YNdBr₃ (C2/m, monoclinic) | r2SCAN+rVV10 | heat of formation -1.78 eV per atom